C11H16NO5P [P21]
functional: r2SCAN+rVV10 shifted to the HSE06 gap
index of refraction at 589 nm almost perpendicular to the ab-plane: 1.62
n_b(589 nm): 1.69
n (λ = 589 nm, E at 8° to a): 1.72

orthorhombic Cs5Au2OI [Immm, no. 71]
functional: r2SCAN+rVV10 shifted to the HSE06 gap
refractive index along the a axis at 589 nm: 1.94
n_b(589 nm): 2.07
RI at 589 nm (along c): 2.13

In2GaI3 [Immm]
functional: r2SCAN+rVV10 shifted to the HSE06 gap
refractive index along the a axis at 589 nm: 3.24
n_b(589 nm): 3.23
RI at 589 nm (along c): 3.29

monoclinic C6H10Cl2N2 [C2/c, no. 15]
functional: r2SCAN+rVV10 shifted to the HSE06 gap
n (λ = 589 nm, E at 20° to c): 1.61
n_b(589 nm): 1.83
n (λ = 589 nm, E at 14° to a): 1.85

monoclinic Y3ONSe2 [C2/m, no. 12]
functional: r2SCAN shifted to the HSE06 gap
n (λ = 589 nm, E at 41° to c): 2.49
n (λ = 589 nm, E at 49° to a): 2.55
n_b(589 nm): 2.56

olivine Mn2GeS4
functional: r2SCAN shifted to the HSE06 gap
refractive index along the a axis at 589 nm: 2.61
n_b(589 nm): 2.59
RI at 589 nm (along c): 2.77

triclinic ordered Cs0.5Rb0.5CoBr4 [P-1, no. 2]
functional: r2SCAN+U+rVV10 shifted to the HSE06 gap
n(589 nm, E nearly ⊥ ac): 2.24
n (λ = 589 nm, E at 6° to c): 2.36
n (λ = 589 nm, E at 15° to a): 2.45

monoclinic V9O22 [P21, no. 4]
functional: r2SCAN+U shifted to the HSE06 gap
n_b(589 nm): 2.22
n (λ = 589 nm, E at 20° to a): 2.42
n (λ = 589 nm, E at 19° to c): 2.50

rhombohedral Gd6TcO12 [R-3, no. 148]
functional: r2SCAN shifted to the HSE06 gap
ordinary index n_o at 589 nm (E ⊥ c): 2.33
RI at 589 nm (along c): 2.29

Tl4GeS4 [Cc]
functional: r2SCAN+rVV10 shifted to the HSE06 gap
n (λ = 589 nm, E at 9° to c): 3.03
RI at 589 nm (almost normal to the bc plane): 3.11
n_b(589 nm): 3.21

trirutile LiNiFeF6 [P42nm, no. 102]
functional: r2SCAN+U shifted to the HSE06 gap
ordinary index n_o at 589 nm (E ⊥ c): 1.57
RI at 589 nm (along c): 1.60

KFe(CO)3(CN)3 [R-3]
functional: r2SCAN+rVV10 shifted to the HSE06 gap
ordinary index n_o at 589 nm (E ⊥ c): 1.69
RI at 589 nm (along c): 1.65